Formula, Space group, System, Functional, Surface formation energy [J/m2], expt.
Bi₂GeO₅(310), "Cmc2₁, orthorhombic", -, r²SCAN, 0.72, -
BiMg₉In₁₅Sn₇N₃₂(310), "Cm, monoclinic", -, r²SCAN, 1.52, -
TlS(100), "Fm3̄m, cubic", -, r²SCAN, 0.24, -
SiO₂(100), "Fd3̄m, cubic", -, r²SCAN, 1.96, SiO2 (phase not stated): mean surface energy 0.307 J/m² (silica)
MnFeB₂(114), "I4₁md, tetragonal", -, r²SCAN, 2.54, -
Hf10NiSnSb4, I422, "(001) surface, no spin", r²SCAN, 1.66, -
ZrNi2RuBe2, Cmmm, "(021) surface, no spin", r²SCAN, 2.62, -
Zr₃P(011), "Cmcm, orthorhombic", -, r²SCAN, 1.89, -
Y₃NiAl₃Si₂(101̄0), "P6̄2m, hexagonal", no spin, r²SCAN, 1.25, -
rock-salt ThC(100), -, -, r2SCAN+rVV10, 1.11, -
TaCoSi(101), "Pnma, orthorhombic", no spin, PBEsol, 3.16, -
Tl₂Ge₂O₇(120), "P2₁/c, monoclinic", -, r²SCAN, 0.88, -